{"compound": "Cs2BiSb2", "space_group": "Fmmm, orthorhombic", "method": "r²SCAN+rVV10", "density of states effective mass for electrons [m_e]": 3.4, "conduction-band effective DOS at 300 K [cm^-3]": 1.6e+20, "gap to the next-higher conduction band [eV]": 0.01, "effective mass of holes [m_e]": 0.51, "m_dh* [m_e]": 0.48, "VB effective density of states at 300 K [cm^-3]": 8.4e+18}
{"compound": "La2NIBr2", "space_group": "C2/m, monoclinic", "method": "r²SCAN+rVV10", "nitrogen electric field gradient (V_zz) [×10²¹ V/m²]": 1.80, "(V_xx − V_yy)/V_zz at the N site": 0.20, "N quadrupolar coupling constant C_Q (absolute value) [MHz]": 0.890, "highest pure quadrupole resonance frequency of nitrogen [MHz]": 0.712, "iodine electric field gradient (V_zz) [×10²¹ V/m²]": 5.99, "(V_xx − V_yy)/V_zz at the I site": 0.32}
{"compound": "Tl3WF6", "space_group": "C2/m, monoclinic", "method": "HSE06", "calculated minimum direct band gap [eV]": 1.46}
{"compound": "Sr2PdZn4Si3", "space_group": "P-4m2, tetragonal", "method": "r2SCAN", "⟨ε_2^inter⟩ (800–2500 nm)": 19}